Calculated properties

| crystal | method | energy per atom referenced to the I-4m2 structure [meV/atom] |
|---|---|---|
| zinc-blende Sn₀.₅Ge₀.₅ | GFN1-xTB (tight binding) | 133.6 |